Simulation summary

Compound & Space group & Method & Remark & Energy of formation [eV/atom] \\
\hline
rhombohedral Hg2 Pb3 Se2 Te3 & R3m, rhombohedral & PBEsol & - & -0.26 \\
monoclinic Cu3 In3 Ni4 & P2/m, monoclinic & HSE06 & doubtful: it includes the strain energy of another functional's geometry & 0.03 \\